First-principles data

Calculations on TiMoN2 in P-6m2, No. 187 with GGA-PBE (remark: without LO-TO splitting) yield a highest zone-center phonon of 581 cm⁻¹.

With MACE-MPA-0+D3(BJ) (machine-learned potential), we obtain for BiSbSTe2 in R3m (remark: without LO-TO splitting) a highest zone-center phonon of 221 cm⁻¹.

Calculations on MnAuZn2 in P4/mmm, No. 123 with PET-OMat-S (machine-learned potential) (remark: without LO-TO splitting) yield a highest zone-center phonon of 214 cm⁻¹.

With MACE-MPA-0 (machine-learned potential), we obtain for Cu2InAlO4 in P-3m1, No. 164 (remark: without LO-TO splitting) a highest zone-center phonon of 710 cm⁻¹.

Calculations on MoGeSi in I4mm, No. 107 with PET-OMat-S (machine-learned potential) (remark: without LO-TO splitting) yield a highest zone-center phonon of 336 cm⁻¹.

With MACE-MPA-0 (machine-learned potential), we obtain for ordered Ga0.5Al0.5Sb in Cm, No. 8 (remark: without LO-TO splitting) a highest zone-center phonon of 201 cm⁻¹.

Calculations on MnFe2 in Cmmm, No. 65 with MEAM (force field) (remark: without LO-TO splitting) yield a highest zone-center phonon of 269 cm⁻¹.

With GGA-PBEsol, we obtain for RuCuAl2 in Cmme, No. 67 (remark: without LO-TO splitting) a highest zone-center phonon of 491 cm⁻¹.

With SevenNet-0 (machine-learned potential), we obtain for ordered Ta0.5Nb0.5C in C2/m, No. 12 (remark: without LO-TO splitting) a highest zone-center phonon of 556 cm⁻¹.

Calculations on ZnSiCS in R3m, No. 160 with GGA-PBEsol (remark: without LO-TO splitting) yield a highest zone-center phonon of 681 cm⁻¹.

Calculations on CrFe2 in Fmmm, No. 69 with PET-OMat-S (machine-learned potential) (remark: not the ground state; without LO-TO splitting) yield a highest zone-center phonon of 280 cm⁻¹.

With MACE-MPA-0+D3(BJ) (machine-learned potential), we obtain for Sb2AsClBr2 in Pmn2_1, No. 31 (remark: without LO-TO splitting) a highest zone-center phonon of 200 cm⁻¹.

Calculations on Ag2CuSn in Pmmn, No. 59 with GGA-PBE (remark: without LO-TO splitting) yield a highest zone-center phonon of 158 cm⁻¹.

Calculations on ordered W0.5Mo0.5N in P3m1, No. 156 with GGA-PBE (remark: without LO-TO splitting) yield a highest zone-center phonon of 704 cm⁻¹.

Calculations on ordered GaP0.4As0.6 in Imm2, No. 44 with MACE-MPA-0 (machine-learned potential) (remark: without LO-TO splitting) yield a highest zone-center phonon of 353 cm⁻¹.

With LDA, we obtain for Pb2SnSe2Te in I4/mmm, No. 139 (remark: without LO-TO splitting) a highest zone-center phonon of 111 cm⁻¹.

With PET-OMAD-S (machine-learned potential), we obtain for IrSbS in Pmn2_1, No. 31 (remark: without LO-TO splitting) a highest zone-center phonon of 355 cm⁻¹.

Calculations on TiMoCo in Ima2, No. 46 with EAM (force field) (remark: without LO-TO splitting) yield a highest zone-center phonon of 354 cm⁻¹.

Calculations on CdInAlO4 in R3m with GGA-PBEsol (remark: without LO-TO splitting) yield a highest zone-center phonon of 672 cm⁻¹.

With PET-MAD-S 1.6 (machine-learned potential), we obtain for WMoGeSi3 in Amm2, No. 38 (remark: without LO-TO splitting) a highest zone-center phonon of 412 cm⁻¹.

With PET-OMat-S (machine-learned potential), we obtain for W2MoGe2Si4 in C2/m (remark: without LO-TO splitting) a highest zone-center phonon of 394 cm⁻¹.

With PET-OMat-S (machine-learned potential), we obtain for InGaNAs in P3m1, No. 156 (remark: without LO-TO splitting) a highest zone-center phonon of 500 cm⁻¹.

Calculations on Lu2Sc3N5 in Immm with PET-OMAD-S+D3(BJ) (machine-learned potential) (remark: without LO-TO splitting) yield a highest zone-center phonon of 639 cm⁻¹.

Calculations on LiNbS3 in R3c with GGA-PBE (remark: without LO-TO splitting) yield a highest zone-center phonon of 437 cm⁻¹.